DFT results

* cobalt aluminide (CoAl) in Pm-3m, freestanding nanowire (growth direction [110], diameter 1.91 nm), 102 atoms/cell, cell formula Al51Co51: DFT-PBEsol mean bond-length relaxation (d_relaxed − d_ideal)/d_ideal from the ideal cut -0.5 %, maximum wire width measured from nucleus to nucleus 18.5 Å
* MoO2(acac)2 adsorbed on Mo(110) precovered with 4.6 NH per nm², 1.75 nm² cell, acac: acetylacetonate: rev-vdW-DF2 (remark: this method missed its lab check on clean surfaces; an adsorbed state may be short-lived) adsorption energy relative to that on the clean surface (positive = destabilized) 0.50 eV
* layered hexagonal (held flat) AlN with Mg on 16.7% of the cation sites and Si on 16.7% of the cation sites, clamped to the wurtzite phase's (0001) plane at +3% biaxial strain, one quasi-random Al32Mg8Si8N48 cell: r²SCAN+rVV10 effective coordination number of N 4.0, d_mean(N), bond length 1.881 Å
* initial intermediate in aqueous-phase W–O bond breaking by HF in the WO2(OH)–OWO2OH cluster model of WO3, 3 further explicit waters, etchant at 1 mol/L, a path on which the metal first binds the new group; at this point: with the bond whole and a new group other than water on the metal: B3LYP-D4/C-PCM d(W–O) for the bond to the leaving group 1.896 Å, tungsten–fluorine distance in the new bond 1.936 Å, angle between the newly formed bond and the leaving-group bond 151 degrees